DFT results

Crystal & expt. & Method & Remark & Result \\
\hline
silver phosphate (100) covered by holmium monosulfide (100) & - & r2SCAN+rVV10 & this method failed a lab check: work of separation & interfacial work of separation 2.83 J/m^2 \\
potassium triselenide (110) covered by palladium(100), lattice match 3 & - & r2SCAN+rVV10 & this method failed a lab check: work of separation & interfacial work of separation 2.15 J/m^2 \\
a-SiO₂/a-HfO₂ interface with Al–Yb oxide interlayer (cation ratio 75:25) & - & r²SCAN & a learned potential made the glass & extra thickness 2.08 Å; E_form per cation w.r.t. crystalline oxide 0.346 eV \\
cadmium diphosphide (100) covered by orthorhombic cesium lead bromide (010) & - & r2SCAN+rVV10 & - & interfacial work of separation 0.504 J/m^2; shortest interatomic distance across the interface 2.75 Å; interface dipole potential 0.328 eV \\
cesium hydride (100)/monoclinic bismuth vanadate (010) heterostructure & - & r2SCAN+rVV10 with HSE06 band edges & - & valence-band edge of CsH above that of BiVO₄ 2.24 eV; conduction-band edge of CsH above that of BiVO₄ 2.33 eV \\
Sr₃Sn₂O₇(100)/cubic lead titanate (100) heterostructure & - & r2SCAN+rVV10 with HSE06 band edges & - & valence-band edge of Sr₃Sn₂O₇ above that of PbTiO₃ -1.10 eV; conduction-band edge of Sr₃Sn₂O₇ above that of PbTiO₃ 0.328 eV \\
magnesium/zinc sulfide (110) interface & Mg on ZnS: Schottky barrier for electrons 0.82 eV (300 K, n-type; average where reported values spread) & r2SCAN with HSE06 band edges & this method failed a lab check: a barrier's change between two contacts on one III–V crystal; this method failed a lab check: a barrier's change between two nitrides or other such compounds on Si or Ge & n-type SBH 1.18 eV; p-type SBH 2.18 eV \\
strontium hafnate/strontium zirconate, (001) orientation, at the in-plane lattice constant of BaSn₀.₅Ti₀.₅O₃ & - & a dielectric-dependent hybrid with spin–orbit coupling & this method failed a lab check: barrier for electrons & conduction-band edge of SrZrO₃ above that of SrHfO₃ -0.530 eV \\